At the OFR2 level, a (100)-oriented surface of elemental gallium-III in I4/mmm, tetragonal (11.2 Å slab) shows a work function φ of 4.14 eV. Experiment gives Ga (Cmce) a work function of 4.36 eV. At the HSE level, a (10-10) film of Y3PTe2 (about 11 Å thick (on the ordered crystal's own axes), with S for the outermost Te) shows a work function φ of 3.21 eV. At the optB88-vdW level, a neutral Mo vacancy (site 3 of 3) in a sheet of NbMo3S8 (36-atom cell) shows a work function φ of 5.95 eV. According to BEEF-vdW, a (001)-oriented surface of LaAlGe2 in Cmcm, orthorhombic (11.8 Å slab) has a work function φ of 3.81 eV. According to r²SCAN, a thin (001)-oriented layer of MoPt6Ni5 (~11 Å slab cut parallel to {110} of the tetragonal parent structure, with Fe occupying the outermost Ni sites) (remark: doubtful) has a work function φ of 5.04 eV. At the r²SCAN level, a (110) film of Ti4CuZn (about 10 Å thick) (remark: doubtful: the cells may be in different spin or electronic states, so their differences needn't come from the stated change) shows a work function φ of 4.14 eV. At the GAM level, a (11-20)-oriented surface of ZrTiB4 in P6/mmm, hexagonal (6.2 Å slab) shows a work function φ of 4.00 eV. According to GGA-PBEsol, a thin (110)-oriented layer of CuGeP2 (film thickness ~8 Å, plane indexed on the ordered lattice, Sb replacing the outermost P atoms) has a work function φ of 4.78 eV. At the r²SCAN level, a (001)-oriented surface of ScRu4Sn6 in I-42m, tetragonal (9.8 Å slab) shows a work function φ of 4.79 eV. At the GGA-PBEsol level, a (10-10)-oriented surface of LuIrAl in P-62m, hexagonal (6.0 Å slab) shows a work function φ of 3.59 eV. At the r²SCAN level, a thin (100)-oriented layer of MgRh2Zn2 (approximately 14 Å thick, indexed in the unit cell of the ordered structure) shows a work function φ of 4.29 eV. According to HSE, a (101)-oriented surface of V5S4 in I4/m, tetragonal (8.8 Å slab) has a work function φ of 3.71 eV. At the PBEsol+D3(BJ) level, a (001)-oriented surface of AuBiAs in P213, cubic (9.8 Å slab) shows a work function φ of 4.20 eV. At the GGA-PBEsol level, a (010)-oriented surface of RuNi5Al6 in Cmmm, orthorhombic (18.4 Å slab) shows a work function φ of 4.87 eV. At the HSE12+SOC level, the (100) surface of Sr2In3Bi2 in C2/m (11.2 Å film) shows a work function φ of 3.60 eV. According to GGA-PBEsol, a (001)-oriented surface of ZrTa2C3 in I4/mmm, tetragonal (13.5 Å slab) has a work function φ of 3.80 eV.